* (101)-oriented α-cristobalite SiO2 with 4.9 single surface silanol groups per square nanometer, etch step (*O)2(*S)SiF + HF(g) → (*O)2SiF2 + *SH (HF breaking the Si-S back bond; S in place of one of the site's O neighbours), computational cell spanning 1.63 nm² in the surface plane: transition-state theory on rev-vdW-DF2//r2SCAN+rVV10 (remark: r2SCAN+rVV10 missed its lab check on barriers; a higher saddle may lie on the way) log10 of the rate of crossing the barrier in s⁻¹ (from the gas at 1 Torr, per free site, 250 °C) -5.7, log10 of the rate of crossing the barrier in s⁻¹ (from the gas at 1 Torr, per free site, 600 °C) -2.4, log10 of the rate constant of crossing the barrier in s⁻¹ (from the adsorbed state, 25 °C) -12.0, log10 of the rate constant of crossing the barrier in s⁻¹ (from the adsorbed state, 250 °C) -1.5, log10 of the rate constant of crossing the barrier in s⁻¹ (from the adsorbed state, 600 °C) 4.2
* gas-phase dissociative ionization e⁻ + TiF(NMe2) → Ti(NMe2)⁺ + F + 2 e⁻: PBE0-D3(BJ)//ωB97X-D3(BJ) (remark: not checked against measurements) thermochemical threshold energy at 0 K 12.27 eV
* monoclinic HfO2, interstitial Cu (Cu_i), most stable configuration of each charge state: HSE06 (remark: the supercell may bias an open shell's anisotropy; not checked against measurements) lowest principal value of the elastic dipole (positive if it expands the crystal) (charge +2, Fermi level at the valence band top) 1.9 eV, middle principal value of the elastic dipole (positive if it expands the crystal) (charge +2, Fermi level at the valence band top) 10.2 eV, highest principal value of the elastic dipole (positive if it expands the crystal) (charge +2, Fermi level at the valence band top) 14.4 eV
* Si(100)-(2×1), with one H on each dimer atom, reaction Hacac → C5H8O2* (in which the surface's Si-Si bond parts; Hacac = acetylacetone (enol)), 1.18 nm² cell: r2SCAN+rVV10 length of the new O-Si bond in the product 1.65 Å, length of the new C-Si bond in the product 1.96 Å
* gas-phase dissociation AlMe(OSiH3)⁻ → AlMe + SiH3O⁻: ωB97M-V//ωB97X-D3(BJ) (remark: not checked against measurements) dissociation energy at 0 K 2.25 eV
* reactant complex of the gas-phase silylation Ni(acac)2 + Si2H6 → Ni(SiH3)(acac) + SiH3OC(CH3)(CHC(CH3)(O)), triplet; acac: acetylacetonate: PBE0-D3(BJ)//ωB97X-D3(BJ) (remark: not checked against measurements; a ground state's spin is unsure) enthalpy at 298 K relative to the separated reactants -22.3 kJ/mol
* amorphous 1:4:1 indium-gallium-zinc oxide, O atom (bonded to 1 In, 1 Ga and 1 Zn; 3.22 Å from the defect) at an O vacancy (charge 0; the missing O was bonded to 3 Ga; nearest metals Ga at 1.6 Å, Ga at 1.7 Å, Ga at 2.4 Å, Ga at 2.8 Å and Ga at 3.2 Å): r2SCAN (remark: not checked against measurements; a learned potential made the glass; with the core hole its sign may differ) initial-state O 1s binding-energy shift (relative to its element's mean in the defect-free film) -0.27 eV, initial-state O 1s binding-energy shift (relative to the same atom without the defect) 0.04 eV
* the gas-phase dissociative ionization e⁻ + InF3(SMe2) → InF3 + Me2S⁺ + 2 e⁻: B2GP-PLYP-D3(BJ)//ωB97X-D3(BJ) (remark: not checked against measurements) thermochemical threshold energy at 0 K 9.90 eV
* reaction MoO2(acac)2* + O* → MoO2(CH3C(O)CC(CH3)O)(acac)* + OH* on Mo(110), acac: acetylacetonate: harmonic transition-state theory on optB88-vdW//rev-vdW-DF2 (remark: the same calculation in rev-vdW-DF2 missed its lab check on barriers) log10 of the forward rate constant in s⁻¹ (200 °C, per site at unit coverages) 1.2, log10 of the forward rate constant in s⁻¹ (300 °C, per site at unit coverages) 3.2, log10 of the forward rate constant in s⁻¹ (400 °C, per site at unit coverages) 4.7
* B in place of one Al atom in the top plane of the Al/Co-terminated CoAl(110) surface: rev-vdW-DF2 height of B above the clean surface's top atoms -0.52 Å, displacement of B from the lattice site 0.52 Å, distance from B to the nearest Co 2.12 Å, Bader charge of B -0.35 e, largest displacement of a host atom 0.25 Å
* amorphous 1:1:2 indium-gallium-zinc oxide, O atom (bonded to 1 Ga and 2 Zn; 2.95 Å from the defect) at interstitial H (charge -1; as a hydroxyl; nearest metals Zn at 2.4 Å, Zn at 2.4 Å, Zn at 2.5 Å, Ga at 2.8 Å and In at 3.0 Å): r2SCAN (remark: such values missed their lab check; a learned potential made the glass; it may ionize in a larger cell; metals trap two of the electrons, and in HSE06 such forms are almost never as stable as charge +1) quadrupole coupling C_Q of ¹⁷O 6.17 MHz, field-gradient asymmetry η 0.17
* the gas-phase ion-pair formation e⁻ + Ti(CH2SiMe3)Cl3 → TiCl3⁻ + CH2SiMe3⁺ (rearranged) + e⁻: ωB97M-V//ωB97X-D3(BJ) (remark: not checked against measurements) thermochemical threshold energy at 0 K 6.43 eV
* gaseous Al(C5Me5)Me, name: methyl(pentamethylcyclopentadienyl)aluminium: ωB97X-D3(BJ) Hirshfeld charge on the Al atom 0.25 e, Hirshfeld charge on the pentamethylcyclopentadienyl ligand -0.04 e, Hirshfeld charge on the methyl ligand -0.21 e, Hirshfeld spin population on the Al atom 0.66, Hirshfeld spin population on the pentamethylcyclopentadienyl ligand 0.17, Hirshfeld spin population on the methyl ligand 0.17
* Te-substitutional Sb in freestanding ML 2H-MoTe2: dielectric-dependent range-separated hybrid r2SCAN (remark: such values missed their lab check) transition level above valence band (+1/0) 0.15 eV, transition level below conduction band (+1/0) 1.75 eV, transition level relative to the vacuum level (+1/0) -5.25 eV, transition level above valence band (0/-1) 0.75 eV, transition level below conduction band (0/-1) 1.15 eV, transition level relative to the vacuum level (0/-1) -4.65 eV
* SiI3⁺ + I dissociation channel of the isolated, rearranged SiI4⁺ ion: ωB97M-V//ωB97X-D3(BJ) (remark: not checked against measurements) dissociation energy at 0 K 0.84 eV
* BN (space group F-43m, no. 216), boron–nitrogen divacancy (v_B–v_N), charge -1, spin 1/2, about Cs symmetry, nucleus: N with 3 B at 1.51 to 1.52 Å, with the most spin: HSE06 net p spin on the atom (in its PAW sphere) 0.449 electrons
* non-polar orthorhombic (Pbcn) HfO2 with Ce on 12.5% of the cation sites, stress-free, one quasi-random Hf28Ce4O64 cell: r2SCAN+rVV10 (remark: not checked against measurements) energy relative to the polar Pca21 phase 63.0 meV per formula unit
* boron at the symmetric [1-10] tilt boundary Σ3 (112) of fcc rhodium, solute in interstitial positions, 1.41 per nm² of boundary area: r2SCAN shortest B-Rh distance 2.08 Å, Bader charge of the B solute 0.20 e, expansion normal to the boundary, relative to the clean one 0.07 Å
* cubic Y2O3 (space group Ia-3, no. 206), substitutional Pt impurity at the Y site (Pt_Y), Wyckoff 24d, CN = 6 (O), d_avg = 2.28 Å: DD-RSH-CAM (remark: a further charge may be stable) lowest stable charge -3 e
* w-AlN:B with B at 20.8% of cation sites, stress-free, single Al38B10N48 special quasirandom structure, lowest-barrier path found without constraints for polarization reversal in 48 formula units: HSE06 on r2SCAN+rVV10 geometries (remark: not checked against measurements) switching barrier 84.5 meV per formula unit
* elementary step cyclo[CH2CH2CH2CHCH2CH2CHCH]* → 1,5-COD* + H* over Ru(0001), cod: 1,5-cyclooctadiene: RPBE//rev-vdW-DF2 (remark: not checked against measurements) reaction energy (each species adsorbed separately) -0.17 eV
* interstitial H in a non-crystalline In-Ga-Zn mixed oxide (In:Ga:Zn = 3:2:1 by moles of metal), realization no. 5 of the 174-atom cell, electron chemical potential at the CBM, atomic reference ½H2: r2SCAN (remark: a learned potential made the glass; not checked against measurements; includes a lasting rearrangement of the glass) formation energy at the most stable site (charge -1, as a hydroxyl beside two trapped electrons) 0.42 eV
* gaseous Si(NMe2)⁻, anion of: (dimethylamido)silicon: ωB97M-V//ωB97X-D3(BJ) (remark: a ground state's spin is unsure) ground-state spin multiplicity 3
* gaseous Ru(allyl)I(CO)2, name: (allyl)dicarbonyliodoruthenium: ωB97M-V//ωB97X-D3(BJ) Ru 4d share of the extra electron's orbital in the relaxed anion 51 %, I 5p share of the extra electron's orbital in the relaxed anion 22 %, C 2p share of the extra electron's orbital in the relaxed anion 11 %, Ru 5s share of the extra electron's orbital in the relaxed anion 6 %, root-mean-square radius of the extra electron's orbital in the relaxed anion 2.0 Å
* gaseous In(O2CH)3, name: tris(formato)indium: ωB97M-V without VV10//ωB97X-D3(BJ) (remark: not checked against measurements) mean static electronic polarizability 11.9 Å³
* gas-phase dissociation Ru(EtCp) → Ru + EtCp: PBE0-D3(BJ)//ωB97X-D3(BJ) (remark: not checked against measurements; an atom's spin-orbit lowering may be too small) bond dissociation energy at 0 K 3.04 eV
* the gas-phase reaction MoO2Cl2(NH3) → MoO2Cl2 + NH3: a collision-limit estimate on ωB97M(2)//PBE0-D3(BJ) (remark: not checked against measurements) log10 of an upper bound on the high-pressure rate constant in s⁻¹ (200 °C) 10.0, log10 of an upper bound on the high-pressure rate constant in s⁻¹ (300 °C) 11.3, log10 of an upper bound on the high-pressure rate constant in s⁻¹ (400 °C) 12.1
* bimolecular oxidative-addition reaction between Co(CO)2(NO)(g) and NH3(g) producing CoH(NH2)(CO)2(NO)(g): ωB97X-D3(BJ) (remark: spin-contaminated; a species has a lower, rearranged form; the path may end in a higher isomer of the product) Hirshfeld charge on the Co in the product 0.03 e
* H-covered In0.5Ga0.5P(001)-2×2, band of the bend of PH bonded to Ga, In and P (the higher in wavenumber of 2 such; one mode per cell) at the reacting site before the step PH3(g) + H* → PH2* + H2(g) (at a surface P atom; with one H on each dimer), cell covering 1.3 square nanometres: rev-vdW-DF2 harmonic wavenumber 719 cm-1
* w-Al0.67Sc0.33N:Ga with Ga at 16.7% of cation sites, (0001) layer biaxially strained by 0%, one Al24Sc16Ga8N48 quasirandom cell, no configurational averaging: r2SCAN+rVV10 mean Bader charge of Al 2.49 e, mean Bader charge of Sc 1.88 e, mean Bader charge of Ga 1.64 e, mean Bader charge of N -2.15 e
* Si-doped antipolar orthorhombic Pbca Hf0.5Zr0.5O2 with 3.12% of the cation sites occupied by Si, fully relaxed, single Zr16Hf15SiO64 SQS: HSE06 on r2SCAN+rVV10 geometries (remark: not checked against measurements) theoretical band gap (counting any defect levels) 5.4 eV
* amorphous In-Ga-Zn oxide (In:Ga:Zn = 1:3:2), O atom (bonded to 2 Ga and 1 Zn; 3.98 Å from the defect) at interstitial H (charge -1; as a hydroxyl; nearest metals Zn at 2.3 Å, Ga at 2.4 Å, Ga at 2.4 Å, In at 2.8 Å and In at 3.2 Å): LAK on r2SCAN geometries (remark: such values missed their lab check; a learned potential made the glass; metals trap two of the electrons, and in HSE06 such forms are almost never as stable as charge +1; includes a lasting rearrangement of the glass) quadrupole coupling C_Q of ¹⁷O 5.06 MHz